First-principles data

## trigonal Ga3AlP2Sb2 in P3m1, trigonal, uniaxial strain ∥ [11-20]: -1%
r2SCAN meta-GGA results
lowest optical-branch frequency at the BZ center (negative for an imaginary mode): 43.11 cm^-1

## hexagonal K2Zn2PAs in P-6m2, hexagonal
GGA-PBEsol results
lowest optical-branch frequency at the BZ center (negative for an imaginary mode): 48.45 cm^-1
c-axis phonon thermal conductivity κ_ph at T = 300 K: 1.044 W/m·K

## hexagonal CeSH in P6_3/mmc, hexagonal
MACE-MPA-0 (machine-learned potential) results
lowest optical-branch frequency at the BZ center (negative for an imaginary mode): 93.99 cm^-1

## hexagonal Sc3Pb in P6_3/mmc, hexagonal
GGA-PBEsol results
lowest optical-branch frequency at the BZ center (negative for an imaginary mode): 74.57 cm^-1

## tetragonal Au3Cu in I4/mmm, tetragonal, ε_biax = +2.4% in the (100) plane
EAM (force field) results
lowest optical-branch frequency at the BZ center (negative for an imaginary mode): 75.19 cm^-1

## rhombohedral InAl4P4Sb in R3m, rhombohedral, uniaxial ε_[11-20] = +3%, ε_⊥ = 0
r2SCAN meta-GGA results
lowest optical-branch frequency at the BZ center (negative for an imaginary mode): 44.18 cm^-1

## orthorhombic Ti2Nb2C3N in Cmmm, orthorhombic
PET-MAD-S 1.6 (machine-learned potential) results
lowest optical-branch frequency at the BZ center (negative for an imaginary mode): 147.2 cm^-1

## scheelite calcium tungstate, uniaxial strain ∥ [001]: -3%
GGA-PBEsol results
lowest optical-branch frequency at the BZ center (negative for an imaginary mode): 83.08 cm^-1

## orthorhombic SrCaAg2Ni2Si4 in C222, orthorhombic
HSE06 hybrid DFT results
lowest optical-branch frequency at the BZ center (negative for an imaginary mode): 55.94 cm^-1

## hexagonal NbAu2 in P6/mmm, hexagonal, at 12 GPa
r2SCAN meta-GGA results
lowest optical-branch frequency at the BZ center (negative for an imaginary mode): 60.09 cm^-1

## orthorhombic perovskite magnesium titanate in Pnma, orthorhombic
GGA-PBEsol results
lowest optical-branch frequency at the BZ center (negative for an imaginary mode): -128.5 cm^-1
average high-frequency dielectric constant: 6.214
long-wavelength refractive index n_∞ averaged over polarisation directions: 2.493
measured: MgTiO3 (geikielite (hexagonal), R-3): refractive index = 2.19 (mean index)

## rhombohedral Sc2SiTe in R-3m, rhombohedral, ε_biax = +2% in the (10-10) plane
r2SCAN meta-GGA results
lowest optical-branch frequency at the BZ center (negative for an imaginary mode): 120.9 cm^-1

## tetragonal SrMgSb in I4/mmm, tetragonal
SOGGA results
lowest optical-branch frequency at the BZ center (negative for an imaginary mode): 65.34 cm^-1

## rhombohedral NiCu in R-3m, rhombohedral
PET-OMat-S (machine-learned potential) results
lowest optical-branch frequency at the BZ center (negative for an imaginary mode): 91.29 cm^-1

## monoclinic Cu2Ga2Se3Te in C2, monoclinic, applied [100]–[010] shear of +3.6%
r2SCAN meta-GGA results
lowest optical-branch frequency at the BZ center (negative for an imaginary mode): 62.59 cm^-1

## rhombohedral Pb3GeO6 in R-3, rhombohedral
GGA-PBEsol results
lowest optical-branch frequency at the BZ center (negative for an imaginary mode): 77.56 cm^-1